DFT results

When a missing S atom in ErCuS<sub>2</sub> (Pnma) (Wyck. 4c, x/a = 0.3, y/b = 0.25, z/c = 0.26) is calculated with DD-RSH-CAM (remark: further charges may be stable; 4f levels left out), the E(2+/0) - E<sub>VBM</sub> is 1.61 eV and the E<sub>CBM</sub> - E(2+/0) is 1.45 eV. When a complex of Hf replacing Ge and a missing Ge atom in quartz-type germanium dioxide is calculated with r2SCAN (remark: Hf_Ge–v_Ge(-2) can rearrange into a lower defect), the E(−/2−) - E<sub>VBM</sub> is 3.49 eV. We ran r2SCAN on a complex of Sc replacing Si and an O interstitial in 4H-silicon carbide (remark: at or just beyond a band edge in HSE06) and found that its E(2+/+) - E<sub>VBM</sub> is -0.38 eV. We ran HSE06 on a complex of Mg replacing Si and an O interstitial in β-silicon nitride (remark: Mg_Si–O_i(0) can rearrange into a lower defect; Mg_Si–O_i can rearrange into a lower defect) and found that its E(0/−) - E<sub>VBM</sub> is 0.88 eV and its E<sub>CBM</sub> - E(0/−) is 4.90 eV.